Calculated properties

gas-phase reaction Pb(OEt)2 → PbH(OEt) + MeCHO; ωB97M-V//PBE0-D3(BJ) (remark: not checked against measurements); enthalpy of reaction at 298 K 120.8 kJ mol⁻¹; ΔrG (298 K, 1 bar) 69 kJ mol⁻¹; ΔrG (500 K, 1 bar) 31 kJ mol⁻¹; ΔrG (700 K, 1 bar) -7 kJ mol⁻¹